Computed values

Formula	Space group	System	Method	IP [eV]
Ba2TeSe5	Cm	(001) surface, ending in BaSe2 over Te, from the bulk band edges	HSE06	4.65
cubic Mg$_{4}$P$_{6}$ON$_{12}$	I$\bar{4}$3m, No. 217	(211) surface, terminated by a half layer of N over N, from the bulk band edges	r2SCAN	6.56